First-principles data

## Ba4ErRu3O12 in Cm
r2SCAN results
nearest neighbours (Ru–O): 1.92 Å
nearest neighbours (Er–O): 2.18 Å
nearest neighbours (Ba–O): 2.76 Å